formula & case & theory & remark & thermodynamically stable charge state with Fermi level at the valence band edge of β-Ga$_{2}$O$_{3}$ [e] & favoured charge state q at E$_{F}$ = E$_{CBM}$ of β-Ga$_{2}$O$_{3}$ [e] \\
\hline
vacant oxygen site near the boundary between amorphous SiO$_{2}$ and the (-201) face of β-phase Ga$_{2}$O$_{3}$ & at a depth of 3.0 Å in amorphous SiO$_{2}$ from interface 1, 2-fold coordinated by Si & TASK & one site in one model; shallow levels aren't counted & 2 & 0.00 \\
N on O's site with added H near the interface of amorphous Al2O3 on β-Ga2O3(-201) & 3.3 Å on the β-Ga$_{2}$O$_{3}$ side of interface 1 & r2SCAN & one site in one model; shallow levels aren't counted; the passivant doesn't stay bonded at the defect; a charge that is stable in HSE06 wasn't tried in r2SCAN & 3 & 0.00 \\